formula  space group  system  theory  remark  formation energy E_f [eV]
Co₂Ta₉S₆  P6̄2m  neutral vacant Co site, Co-rich chemical potentials  r2SCAN  -  1.63
Ba₃Si₂B₆O₁₆  P1̄  neutral vacant O site, 2i site at (0.28, 0.18, 0.37), O-rich conditions  r2SCAN  -  5.98
SmCo4B4  P42/n  neutral Co vacancy, Co-rich  r2SCAN  -  2.45
Ba2AgZn4Ga3  P-4m2  neutral Ba vacancy, Ba-rich  r2SCAN  -  3.27
beta-iron selenide  P4/nmm  neutral vacant Fe site, Fe-rich chemical potentials  r²SCAN+rVV10  -  0.43
Y4RhAl  F-43m  neutral Y vacancy, site 24f at 0.31 0 0, Y-rich  r2SCAN  -  1.82
ScAg2  I4/mmm  neutral Ag vacancy, Ag-rich  r2SCAN  -  1.43
Sc₅AsS₄  Immm  neutral vacant Sc site, 4i site at (0, 0, 0.2), Sc-rich conditions  r2SCAN  -  0.93
TaMn₂B₄  Immm  neutral vacant B site, 4i site at (0, 0, 0.43), B-rich conditions  r2SCAN  -  1.37
MgSiAsP  Cc  neutral vacant Si site, Si-rich chemical potentials  r2SCAN  ends as As on Si's site beside a vacancy of As  2.81
hexagonal Ti₆Sn₅  -  neutral vacant Sn site, 2a position, fractional coordinates 0, 0, 0, tin-rich environment  r2SCAN  -  0.42
double perovskite Ba₂HoRuO₆  -  neutral vacant O site, O-rich chemical potentials  r2SCAN  -  4.13
Sc₂Ni₂In  P4/mbm  neutral vacant In site, In-rich chemical potentials  r2SCAN  ends as Ni on In's site beside a vacancy of Ni  2.02
MgV₂O₅  Cmcm  neutral vacant Mg site, Mg-rich chemical potentials  r²SCAN+U  -  5.84
ZrTi₃N₄  Pm3̄m  neutral vacant Zr site, Zr-rich chemical potentials  r2SCAN  -  3.28
bismuth dioxide  C2/c  neutral vacant O site, 8f site at (0.09, 0.08, 0.98), O-rich conditions  r2SCAN  -  1.19
Sn6SiO8  F-43m  neutral O vacancy, site 16e at 0.9 0.9 0.9, O-rich  r2SCAN  Another defect let the crystal relax to a form that is 7 meV per atom lower, so the crystal is unstable at 0 K  3.79
LaInO3  P63cm  neutral O vacancy, site 6c at 0.35 0 0.43, O-rich  r2SCAN  -  4.32
SrY₂Si₃O₁₀  P1̄  neutral vacant O site, 2i site at (0.24, 0.89, 0.49), O-rich conditions  r2SCAN  -  5.80
Ca₂CoRu₃B₄  P4̄m2  neutral vacant Ru site, Wyckoff 1c, x = 0.5, y = 0.5, z = 0.5, ruthenium-rich  r2SCAN  -  2.49
Ba₈ZrTi₇O₂₄  I4mm  neutral vacant Zr site, Zr-rich chemical potentials  r2SCAN  -  14.61
calcium magnesium orthosilicate olivine  -  neutral vacant Si site, Si-rich chemical potentials  r2SCAN  -  13.05
LaNiSn  Pnma  neutral vacant Ni site, Ni-rich chemical potentials  r2SCAN  -  0.77
SrMgSi  Pnma  neutral vacant Mg site, Mg-rich chemical potentials  r2SCAN  -  1.36
La3NbO7  Cmcm  neutral La vacancy, site 8g at 0.23 0.3 0.25, La-rich  r2SCAN  -  12.05
KGaH2  Cmcm  neutral H vacancy, H-rich  r2SCAN  -  1.01
YCoC2  Amm2  neutral Co vacancy, Co-rich  r2SCAN  -  1.32
ScGa₇N₈  Cm  neutral vacant Sc site, Sc-rich chemical potentials  r2SCAN  -  9.33
CuIr2O6  P42/mnm  neutral O vacancy, site 4f at 0.31 0.31 0, O-rich  r2SCAN  -  2.92
PbTi3O7  P21/m  neutral Ti vacancy, site 2e at 0.69 0.25 0.57, Ti-rich  r2SCAN  -  12.11
Fe3Al2Si4  Cmcm  neutral Fe vacancy, site 4c at 0 0.15 0.25, Fe-rich  r2SCAN  -  2.34
hafnium titanate  P1̄  neutral vacant Hf site, Hf-rich chemical potentials  r2SCAN  -  15.28